Simulation summary

LAK on r2SCAN geometries gives an H on metal at an O vacancy holding two H (charge +2) in amorphous oxide of Ga and Zn in the atomic ratio 5:1 (remark: such values missed their lab check, which had only other elements; a learned potential made the glass) an avg. absolute ²H QCC (C_Q, 8 sites) of 0.088 MHz, a smallest absolute ²H quadrupole coupling constant C_Q among 8 sites of 0.071 MHz, an upper end of the range of ²H C_Q magnitudes at 8 sites of 0.108 MHz and a SD (1σ) of abs(C_Q) for ²H over 8 sites of 0.014 MHz.
LAK on r2SCAN geometries gives an H on metal at interstitial H (charge -1) in amorphous multicomponent oxide with In, Ga and Zn cations in a mole ratio of 2:1:2 (remark: such values missed their lab check, which had only other elements; a learned potential made the glass; some sites aren't minima in HSE06; some sites include a lasting rearrangement of the glass; most sites probably have a lower form) a mean magnitude of the nuclear quadrupole coupling constant C_Q of ²H over the 8 sites bonded to 1 In and 1 Zn of 0.054 MHz and a ²H quadrupole coupling constant magnitude C_Q averaged over the 5 sites where the ²H bonds to 2 Zn of 0.059 MHz.